Calculated properties

Crystal & Symmetry & Method & Reflectance at 450 nm [%] & Reflectance at 550 nm [%] & Reflectance at 633 nm [%] & Reflectance at 650 nm [%] \\
\hline
tetragonal GaHfS (gallium hafnium sulfide) & P4/nmm, no. 129 & DFT (r2SCAN) & 34 & 42 & 40 & 41 \\
Ta2MnRh & P4/mmm & DFT (r2SCAN) & 58 & 57 & 56 & 56 \\
tetragonal LaFeB (lanthanum iron boride) & P4/nmm, no. 129 & r2SCAN+rVV10 & 48 & 47 & 54 & 55 \\
orthorhombic ZrV2B4 (zirconium vanadium boride) & Immm, no. 71 & DFT (r2SCAN) & 47 & 51 & 54 & 54 \\
tetragonal Hf2NiZnN (hafnium nickel zinc nitride) & P4/nmm, no. 129 & DFT (r2SCAN) & 48 & 59 & 59 & 59 \\
monoclinic Ca3Hf2TaN6 (calcium hafnium tantalum nitride) & C2/m, no. 12 & DFT (r2SCAN) & 27 & 19 & 13 & 12 \\
hexagonal Hf-Zr compound Hf5Zr & P-62m, no. 189 & DFT (r2SCAN) & 57 & 58 & 56 & 55 \\
tetragonal Y-Ru compound Y2Ru & I4/mmm, no. 139 & r2SCAN+rVV10 & 43 & 48 & 51 & 52 \\
cubic Ca4Pt7Ge6 (calcium platinum germanide) & Im-3m, no. 229 & DFT (r2SCAN) & 49 & 61 & 54 & 53 \\
orthorhombic Sr-Cu-Ga-Al compound SrCu2Ga2Al & Cmcm, no. 63 & DFT (r2SCAN) & 62 & 59 & 59 & 59 \\
hexagonal As1 C2 Ga1 Sc4 & P-6m2, no. 187 & DFT (r2SCAN) & 44 & 52 & 55 & 56 \\
MgHfPt2Al2 & P-3m1 & DFT (r2SCAN) & 45 & 50 & 49 & 49 \\
cubic AlCr4S8 (aluminum chromium sulfide) & F-43m, no. 216 & DFT (r2SCAN) & 31 & 32 & 30 & 30 \\
hexagonal Sr2Rh2Br (strontium rhodium bromide) & P63/mmc, no. 194 & r2SCAN+rVV10 & 44 & 41 & 39 & 38 \\
monoclinic Ba-Pt-Au compound Ba2PtAu & P21/m, no. 11 & DFT (r2SCAN) & 42 & 37 & 40 & 39 \\
Mg2Co3Sn & R-3m & DFT (r2SCAN) & 52 & 55 & 57 & 57 \\
Y8GeSb4Se3 & R-3m & r2SCAN+rVV10 & 34 & 34 & 34 & 34 \\
hexagonal Ti-Cr compound TiCr & P63/mmc, no. 194 & DFT (r2SCAN) & 54 & 57 & 56 & 57 \\
orthorhombic V3GaC (vanadium gallium carbide) & Cmcm, no. 63 & DFT (r2SCAN) & 51 & 52 & 54 & 54 \\
tetragonal Hf-Ru-Ga compound HfRuGa5 & P4/mmm, no. 123 & DFT (r2SCAN) & 44 & 47 & 52 & 52 \\
orthorhombic Ca-Cu-In compound Ca2Cu2In & Immm, no. 71 & DFT (r2SCAN) & 59 & 68 & 72 & 71 \\
orthorhombic Pt-In compound PtIn3 & Cmcm, no. 63 & DFT (r2SCAN) & 71 & 68 & 71 & 72 \\
tetragonal Ag2 Ge1 Te4 Zn1 & I-42m, no. 121 & r2SCAN+rVV10 & 33 & 28 & 29 & 29 \\
orthorhombic Ti-Cu-Au compound TiCu5Au6 & Immm, no. 71 & DFT (r2SCAN) & 66 & 71 & 70 & 70 \\